DFT results

PBEsol on HSE06 geometries run on c-In2O3, defect pair of F at the O position and Mg at the In position, charge +1, spin 1/2, on the In site with 6 O at a mean 2.18 Å, about C1 symmetry, nucleus: F with 1 Mg at 2.14 Å and 3 In at 2.23 to 2.42 Å, part of the defect, 3.02 Å from the atom with the most spin (remark: in a test radical the isotropic part was over 25% off the all-electron value) finished: isotropic ¹⁹F hyperfine coupling a = -5.29 MHz, axial ¹⁹F hyperfine coupling b (A∥ = a + 2b) = 3.12 MHz
B2GP-PLYP-D3(BJ)//ωB97X-D3(BJ) run on reaction CF3COF(g) + e⁻ → CF3(g) + FCO⁺(g) + 2e⁻, parent molecule: trifluoroacetyl fluoride (remark: this method's mean absolute error is over its lab check's limit) finished: thermochemical threshold energy at 0 K = 13.05 eV
r2SCAN+rVV10 run on regular Si-Si bond near the Si4O5N2/Si(001) interface, 0.1 Å into the amorphous Si4O5N2 from interface 2, total charge 0, reaction: Si-Si + H2 → Si-H + H-Si (remark: one path at one site in one model; more than one step, with one saddle converged; not checked against measurements) finished: energy of the transition state relative to the neutral site alone and H2 in the gas = 2.20 eV
DFT (PBEsol) run on wurtzite AlN co-doped with Zn (16.7% of cation sites) and Si (16.7% of cation sites), (0001) film, +2% epitaxial strain, one Al32Zn8Si8N48 SQS supercell (remark: the same calculation in HSE06 missed its lab check) finished: theoretical band gap (counting any defect levels) = 2.44 eV
harmonic transition-state theory on RPBE//rev-vdW-DF2 run on dissociation of adsorbed SiI2N(CH3)2 to adsorbed N(CH3)2 and SiI2 on Si-terminated TiSi(210) (lattice constants b < c < a) (remark: the barrier may be too low, as DFT didn't follow the whole path) finished: log10 of the forward rate constant in s⁻¹ (200 °C) = -3.2, log10 of the forward rate constant in s⁻¹ (300 °C) = -0.6, log10 of the forward rate constant in s⁻¹ (400 °C) = 1.3
r2SCAN with HSE06 band edges run on α-Si3N4, vanadium at the Si position, at the 6c position, 4 × N at ⟨d⟩ = 1.74 Å, under the growth limit most favourable to the dopant (Δμ_V = -1.68 eV, Δμ_Si = -1.6 eV, zero = pure element) (remark: not checked against measurements) finished: formation energy with Fermi level at valence band top (charge +1) = -0.18 eV, formation energy with Fermi level at valence band top (charge 0) = 1.65 eV, formation energy with Fermi level at valence band top (charge -1) = 4.72 eV, formation energy with Fermi level at valence band top (charge -2) = 10.47 eV, formation energy with Fermi level in mid gap = 1.65 eV
r2SCAN + Landauer transport run on the Σ43 (335)[1-10] symmetric tilt grain boundary in fcc Ir (remark: this method missed its lab check) finished: specific resistance = 0.598 fΩ m², mean electron reflection probability = 54.0 %, Landauer conductance per area = 0.9032 ×10¹⁵ S/m²
r2SCAN ΔSCF on r2SCAN+rVV10 geometries run on α-cristobalite SiO2(101) slab with single (Q3) silanols at a coverage of 4.9 nm⁻², O atom (in C12H29HfO4; bonded to C and Hf; one of 3 alike) of reacted Hf(OiPr)4 (turned into C12H29HfO4 (with H from the slab, on O)), adsorption density 0.61 nm⁻² (remark: not checked against measurements; other products may be lower) finished: core-level O 1s binding-energy shift (relative to O bonded to C and Hf in gaseous Hf(OiPr)4) = -0.36 eV, initial-state part of the O 1s shift (relative to O bonded to C and Hf in gaseous Hf(OiPr)4) = 0.23 eV, final-state (screening) part of the O 1s shift (relative to O bonded to C and Hf in gaseous Hf(OiPr)4) = -0.59 eV